Simulation summary

We ran HSE06 on Mg2HfZrRh2Ga2 in P-4m2 (remark: doubtful: it includes the strain energy of another functional's geometry) and found that its energy of mixing ΔE_mix (reference states: MgHfRhGa and MgZrRhGa, both in space group F-43m) is -0.236 meV atom⁻¹.